Simulation summary

Calculations on ordered CdS0.6Se0.4 (space group #8) (-1.5% biaxial strain in the (001) plane) with DFT (PBE) yield a longest distance from Cd to its first shell of neighbours of 2.673 Å and a strain normal to the (001) plane of 1.807 %.